[hybrid DFT (HSE06)] CdMg3S2Se2Te4Zn4 [P1]: mixing enthalpy with respect to P-4 Zn2Cd2SSeTe2 and P-4 Mg2Zn2SSeTe2 = -0.212 meV/atom